Simulation summary

Compound & System & Method & Remark & ΔBE(Ga 2p) relative to the Ga mean in the defect-free film [eV] \\
\hline
non-crystalline InGaZnO4 & Ga atom (with a share of the trapped electrons; neighbours O at 1.86, 1.89 and 1.91 Å; nearest metal Ga at 2.53 Å; 1.38 Å from the defect) at an O vacancy (charge 0; the missing O was bonded to 2 Ga and 1 Zn; nearest metals Ga at 1.4 Å, Ga at 1.5 Å, Zn at 2.8 Å, In at 2.9 Å and In at 3.4 Å) & LAK ΔSCF on r2SCAN geometries & not checked against measurements; a learned potential made the glass; includes a lasting rearrangement of the glass & -0.60 \\